Calculated properties

compound  space group  system  functional  remark  result
Ge(111) surface with each topmost Ge atom bonded to one H atom  -  etch step (*Ge)GeH3 + HF(g) → *GeH + GeH3F(g) (HF breaking the last Ge-Ge back bond), simulation box with 1.25 nm² in-plane area  HSE06-D3(BJ)//r2SCAN+rVV10  r2SCAN+rVV10 missed its lab check on barriers  ΔE‡ relative to the adsorbed reactants 1.89 eV; energy of the transition state with respect to the infinitely separated reactants 1.74 eV; reverse barrier height measured from the adsorbed product state 1.67 eV
amorphous oxide of In and Zn in the atomic ratio 1:1  -  In atom (neighbours O at 2.07, 2.08, 2.12, 2.14 and 2.18 Å; nearest metal Zn at 3.00 Å; 4.43 Å from the defect) at an O vacancy holding one H (charge 0; as H on metal; the missing O was bonded to 2 In and 1 Zn; nearest metals Zn at 1.9 Å, In at 2.1 Å, In at 2.9 Å, In at 3.2 Å and In at 3.4 Å)  HSE06 on r2SCAN geometries  a learned potential made the glass; it may ionize in a larger cell; this form is never the stable one in HSE06  local s spin magnetization inside the PAW sphere 0.004 electrons; p spin population ρ_p inside the atom's PAW sphere 0.003 electrons; net spin of d character in the atom's projector augmented-wave sphere 0.001 electrons
zinc-blende GaP  -  O-for-P substitution neighboring H in an interstitial position, charge +1, spin 1/2, about Cs symmetry, nucleus: P with 4 Ga at 2.33 to 2.36 Å, 2.33 Å from the atom with the most spin, mean of 2 alike  HSE  this charge is never the stable one; the isotropic part lacks core polarization  A_iso(³¹P) 46.6 MHz; ³¹P dipolar HFC A_dip (A∥ = A_iso + 2A_dip) 15.2 MHz
gas-phase dissociative ionization e⁻ + GeMe3(dmp) → GeMe2(dmp) + CH3⁺ + 2 e⁻  -  dmp: 3-dimethylaminopropyl  r2SCAN-D4//ωB97X-D3(BJ)  not checked against measurements  thermochemical reaction threshold ΔE(0 K) 13.25 eV
Mn cluster with 4 atoms on Ir(111)  -  lowest total energy among the structures sampled, no cluster-surface reaction  GGA-PBEsol  the same calculation in r2SCAN+rVV10 missed its lab check  energy gain per atom on clustering of isolated adatoms (positive if clustering is favourable) 0.10 eV; energy required to detach a single atom from the cluster onto the bare surface as an isolated adatom 0.12 eV; cohesive energy per atom of the adsorbed cluster, including its bonding to the surface, vs. free atoms (positive = bound) 4.29 eV; energy required to break up into separate 2- and 2-atom clusters on the surface 0.36 eV
reactant complex of the gas-phase ligand exchange Hf(N(CH3)2)4 + Al(CH3)3 → Hf(N(CH3)2)3(CH3) + Al(N(CH3)2)(CH3)2  -  2S+1 = 1  ωB97M-V//ωB97X-D3(BJ)  not checked against measurements  relative enthalpy at 298 K (vs. separated reactants) -123.7 kJ/mol
a-InGaZnO (In:Ga:Zn = 2:3:1)  -  Ga atom (bonded to 4 O; 2.73 Å from the defect) at interstitial H (charge -1; as H on metal; nearest metals In at 1.9 Å, In at 2.0 Å, Ga at 2.7 Å, In at 3.1 Å and Zn at 3.2 Å)  r²SCAN  such values missed their lab check; a learned potential made the glass; usually not the lowest form at this charge; includes a lasting rearrangement of the glass  quadrupole interaction constant C_Q of the ⁷¹Ga nucleus 15.4 MHz; asymmetry parameter of the nuclear quadrupole interaction 0.54
amorphous oxide of Ga and Zn in the atomic ratio 1:2  -  O atom (neighbours Zn at 1.88 Å (which has 4 O), Zn at 1.89 Å (3 O), Zn at 1.91 Å (4 O); 3.21 Å from the defect) at an O vacancy (charge 0; the missing O was bonded to 1 Ga and 3 Zn; nearest metals Zn at 1.6 Å, Zn at 1.7 Å, Ga at 1.8 Å, Zn at 2.3 Å and Zn at 3.5 Å), broadening width 1 eV, energies corrected to reproduce the experimental peak in ZnO  r2SCAN with half a core hole  not checked against measurements; a learned potential made the glass  O K-edge absorption cross section at the 1st of 4 peaks 0.89 Mb; O K-edge absorption cross section at the 2nd of 4 peaks 0.92 Mb; O K-edge XANES peak cross-section (peak 3 of 4) 0.91 Mb; O K-edge NEXAFS peak height (absolute cross section, 4th of 4 peaks) 0.62 Mb
wurtzite GaN  No. 186  Si-for-Ga substitution neighboring a Zn-for-Ga substitution, charge 0, C1 symmetry, local vibrational mode: the 7th highest of 8, in a phonon gap  r²SCAN  -  KE(defect Si)/KE(mode) 0.43; kinetic energy distribution (KED) fraction for the more strongly contributing of 2 N atoms located 1.79 Å from the defect Si 0.12; fraction of the mode's kinetic energy on one N atom 1.78 Å from the defect Si atom 0.07; kinetic energy distribution (KED) fraction for the more weakly contributing of 2 N atoms located 1.79 Å from the defect Si 0.05; fraction of the mode's kinetic energy on one N atom 1.74 Å from the defect Si atom 0.04; vibration angle of the defect's Si atom with respect to the c-axis 18 deg
As on Si's site near the interface of Si4O5N2 on Si(001)  -  1.6 Å into the amorphous Si4O5N2 from interface 2, at a site bonded to 1 N + 3 O, Fermi level at the VBM of Si, against grey As and Si  HSE  one site in one model; includes a wider rearrangement of the stack; not checked against measurements  defect formation energy in charge state 0 4.75 eV; defect formation energy in charge state -1 5.86 eV
reaction HCOOH* → HCO* + OH* on Rh(111) precovered with 1.3 (Cp) per nm²  -  slab area 1.57 × 10⁻¹⁴ cm² per cell  optB88-vdW//rev-vdW-DF2  not checked against measurements  reaction energy with each species adsorbed separately -0.16 eV
Au  No. 225  Rh diffusion by exchange with a vacancy, replacing gold, with a gold-site vacancy as its partner  r²SCAN  not checked against measurements  activation energy for migration in three dimensions 1.35 eV; energy of the highest solute–vacancy exchange transition state above the lowest-energy solute–vacancy pair 1.35 eV; vacancy–solute binding energy, positive for attraction 0.01 eV
Ru₂Si  No. 62  free-standing 0.93 nm diameter [010] nanowire, 21-atom Ru₁₄Si₇ repeat unit  r²SCAN  not checked against measurements; magnetic here, unlike the bulk, perhaps spuriously  excess energy with respect to bulk at 0 K 0.953 eV per atom; excess energy normalized by the nominal surface area at 0 K 2.73 J m⁻²
β-Si₃N₄  No. 176  H-for-N substitution, H on N(2c, C3 axis), -2 charge state, off-site relaxation to a vacancy–interstitial complex  PBEsol (partly with r2SCAN force constants) + T-matrix  not checked against measurements; the defect's scattering is probably a little low; a charged defect's resonance can depend on the cell's size; this method makes the pure crystal's conductivity far too high; rough, as an atom is too loosely held to be harmonic  lowest resonant phonon-scattering frequency, sharp or broad, from the scattering phase shifts 5.2 THz
Ti(CH₃NCH₂)(N(CH₃)₂)3 on the Si/Ti-terminated Ti₅Si₃(0001) surface  -  -  rev-vdW-DF2  the program warned about an electronic state; some starts fell apart, so it may be short-lived  smallest bond length between Ti of the adsorbate and Si of the surface 2.86 Å; minimum Ti(ads)-Ti(surf) bond distance 3.25 Å; smallest bond length between C of the adsorbate and Ti of the surface 2.28 Å; smallest bond length between H of the adsorbate and Ti of the surface 2.06 Å; smallest bond length between N of the adsorbate and Ti of the surface 2.07 Å; longest Ti–N bond in the adsorbed species 2.21 Å
Si  No. 227  Zn on Si's site at the Frank partial of interstitial type, Burgers vector 1/3⟨111⟩, line along ⟨110⟩, fault plane (111), core structure: 5/7 ring, with every atom fourfold, one defect per 15.4 Å of line  r²SCAN  this method missed its lab check  segregation energy to the dislocation with E_F at VBM + 0.16 eV, sign chosen so that positive means attraction 2.09 eV; segregation energy to the dislocation with E_F at VBM + 0.42 eV, sign chosen so that positive means attraction 1.83 eV
ferroelectric Pca2_1 Hf₀.₅Zr₀.₅O₂(001) film sandwiched between O-terminated RuO₂(100) electrodes under short-circuit conditions  -  8 cation planes thick, ordered alloy, rutile RuO2 strained to fit the film, abrupt single-domain model, polarization counted from cubic fluorite, with 1/2 O added and 1/2 H added for each outermost cation at its top interface, polarized away from the top interface  PBEsol on r2SCAN+rVV10 geometries  not checked against measurements; an energy is sensitive to spin; the film became distorted at an interface; the reference film became distorted at an interface; includes any change in the interface's reconstruction  reaction energy for hydroxylating the stoichiometric interface from O₂ and H₂ at 0 K, uncorrected -0.84 eV per OH added
zircon (ZrSiO₄)  -  Y-for-Zr substitution neighboring a vacant O site, charge 0, spin 1/2, about Cs symmetry, nucleus: Si with 3 O at 1.61 to 1.62 Å, with the most spin  HSE  this charge is never the stable one; the isotropic part lacks core polarization  Si-29 contact hyperfine constant -537 MHz; ²⁹Si anisotropic hyperfine parameter b (with A∥ = a + 2b) -43.2 MHz
a-InGaZnO (In:Ga:Zn = 1:3:2)  -  Zn atom (bonded to 3 O; to 4 O without the defect; 1.78 Å from the defect) at an O vacancy (charge 0; the missing O was bonded to 1 In, 1 Ga and 2 Zn; nearest metals In at 1.5 Å, Zn at 1.8 Å, Ga at 2.0 Å, Zn at 2.5 Å and Ga at 3.6 Å)  r²SCAN  not checked against measurements; a learned potential made the glass; with the core hole its sign may differ  initial-state ΔBE(Zn 1s) vs. the Zn mean in the defect-free film 0.41 eV; initial-state Zn 1s core-level binding energy shift relative to the same atom in the defect-free structure 0.65 eV
Al7BN8  Cm  Ba on B's site, an ordered alloy  HSE  this charge state isn't settled  nearest-neighbour distance d_NN of Ba (neighbour: N), charge -1 2.46 Å; off-centre displacement of the Ba atom at charge -1 0.06 Å
P-4m2 Si₃Ge with 3.8×10²⁰ B atoms/cm³ occupying 1.04% of the Si positions  -  ordered alloy, periodic array of neutral dopants, site next to 4 Si, undoped r2SCAN lattice, site symmetry -42m, no SOC  r²SCAN  not checked against measurements; another form is close in energy, and other methods may prefer it  Ω_cell × rms hole–dopant matrix element M_kk′ for k and k′ 0.49 Å⁻¹ apart at 0.25 eV from the band edge 13 eV Å³
third transition state in the aqueous cleavage of the Si-O bond of Si(NH2)2(OH)-OSiH3 (a cluster model of silicon oxynitride) by H3PO4 with H3O⁺  -  3 further explicit waters, etchant at 1 mol/L, its parts already together, associative path; at this point: H transfer  B3LYP-D4/C-PCM  -  Si–O distance to the leaving group 1.629 Å; magnitude of the imaginary vibrational frequency 914 cm^-1
Y+P co-substituted HfO₂ with the tetragonal P42/nmc structure (cation-site fractions: 3.12% Y, 3.12% P)  -  zero stress, one Hf₃₀YPO₆₄ special quasirandom structure (SQS)  HSE  not checked against measurements; the tetragonal cell is distorted, and is tetragonal only on average  computed electronic band gap (counting any defect levels) 6.16 eV
cubic perovskite TiSrO₃  -  Ag-for-Ti substitution, μ_i = μ_i(pure element) for every species  r2SCAN with HSE06 band edges  not checked against measurements  formation energy with the Fermi level at midgap 11.42 eV; ground-state defect charge for E_F − E_V = E_g/2 -1 e
S-doped InAlP₂ (P4̅m2), 3.12% S_P, 6.8×10²⁰ cm⁻³  -  chemically ordered alloy, periodic neutral impurities, r2SCAN lattice of the undoped host  r²SCAN  the same calculation in HSE06 missed its lab check  optical effective mass change with SOC relative to the value without SOC (undoped host, rigid bands, equal electron count) 1 %
amorphous oxide of In and Ga in the atomic ratio 3:1  -  O atom (bonded to 3 In; 2.54 Å from the defect) at an O vacancy with one H 2.3 Å away (charge -1; as H on metal; the missing O was bonded to 4 In; the metals nearest to the vacant site are Ga at 1.6 Å, In at 2.2 Å, In at 2.3 Å, In at 2.6 Å and In at 3.7 Å)  r²SCAN  such values missed their lab check; a learned potential made the glass; it may ionize in a larger cell; metals trap two of the electrons, and in HSE06 such forms are almost never as stable as charge +1  ¹⁷O QCC (C_Q) 4.87 MHz; asymmetry parameter of the nuclear quadrupole interaction 0.27
bare NiAl(110) surface  -  ordered monolayer of the phosphonic acid C8H19O3P (R-PO(OH)2 → RPO3* + H2, R = octyl), 3.46 molecules/nm², 2 per cell  rev-vdW-DF2  this kind of calculation missed its lab check; such tilts were far too large; the molecules pull a cation off the surface, and may etch it  mean θ_tilt (tail axis to surface normal) 49 deg
O interstitial near the amorphous HfO₂/amorphous InGa₃Zn₂O₈ interface  -  site 0.2 Å deep on the a-InGa₃Zn₂O₈ side of interface 1, coordination 1 Hf + 1 O + 1 Zn for q = 0, 1 Hf + 1 In + 1 Zn for q = -2  HSE  one site in one model; the glass itself may hold the carrier; includes a wider rearrangement of the stack; the defect moves or rebonds away from this site; not converged with the cell's size; its depth differs with its charge; this method missed its lab check  thermodynamic transition level ε(0/-2) relative to the valence band maximum of amorphous InGa₃Zn₂O₈ 1.98 eV; (0/-2) charge transition level below the CBM of amorphous InGa₃Zn₂O₈ 0.88 eV; thermodynamic transition level ε(0/-2) relative to the valence band maximum of amorphous HfO₂ 1.42 eV; (0/-2) charge transition level below the CBM of amorphous HfO₂ 4.13 eV
FE Hf₀.₅Zr₀.₅O₂(111) (Pca2_1) between (111)-oriented platinum plates with no voltage across them  -  6 cation planes thick, ordered alloy, fcc Pt strained to fit the film, abrupt single-domain model, polarization counted from cubic fluorite, with 1/2 O added for each outermost cation at its top interface, polarized toward the top interface, at the interface that the polarization points toward  r2SCAN+rVV10  not checked against measurements; an electrode reconstructed; the film became distorted at an interface; the film reconstructed here  area-normalised count of contacts from film oxygen to electrode platinum 8.8 per nm²; min. contact length (film O to electrode Pt) 1.96 Å; mean contact distance between the film's oxygen and the electrode's platinum atoms 2.04 Å; area-normalised count of contacts from film hafnium to electrode platinum 13.3 per nm²; min. contact length (film Hf to electrode Pt) 3.14 Å; mean contact distance between the film's hafnium and the electrode's platinum atoms 3.51 Å
gaseous GeH2(OMe)2  -  name: dimethoxygermane  G0W0@ωB97X-D3(BJ)//ωB97X-D3(BJ)  -  IE of occupied level 7, numbered from the top with degenerate levels merged 15.5 eV; IE of occupied level 8, numbered from the top with degenerate levels merged 15.9 eV; IE of occupied level 9, numbered from the top with degenerate levels merged 16.0 eV; IE of occupied level 10, numbered from the top with degenerate levels merged 18.7 eV
bare (101̄0) surface of AlN  -  etch step *AlCl + HCl(g) → *AlCl-Cl + H (on 1 N), where Cl is shared with Al (HCl splitting its H-Cl bond; once the site has reacted with 1 HCl), simulation box with 0.93 nm² in-plane area  RPBE//r2SCAN+rVV10  not checked against measurements; a barrierless path may exist; a higher saddle may lie on the way; the molecule first splits at other atoms; the saddle covers only a later part of the step  barrier height above the first point on the reaction path 0.31 eV; energy of the transition state with respect to the infinitely separated reactants -2.25 eV
reaction Ru(hfac)2(CO)2* → Ru(hfac)2(CO)* + CO* on Ru(0001) precovered with 5.0 H per nm²  -  1.59 nm² cell, hfac: hexafluoroacetylacetonate  harmonic transition-state theory on r2SCAN+rVV10//rev-vdW-DF2  the same calculation in rev-vdW-DF2 missed its lab check on clean surfaces' barriers; the search may have missed a lower arrangement of the layer; may be too fast, as any rise to the separated fragments isn't counted  decadic logarithm of the forward rate coefficient in s⁻¹ at 200 °C 9.0; decadic logarithm of the forward rate coefficient in s⁻¹ at 300 °C 9.8; decadic logarithm of the forward rate coefficient in s⁻¹ at 400 °C 10.4